DFT results

We ran DFT (PBEsol) on Ru substituting for Co (site 1 of 2) in Mn2IrCo2PtAl2 in P-4m2 (1 in 8) and found that its DOS near EF (about ±0.4 eV) is 0.430 states/eV per atom, its spin polarization ratio near the Fermi energy is 73.11 %, its net spin magnetization integrated over the cell is 35.03 μB and its largest single-site spin moment (m_max) is 3.169 μB.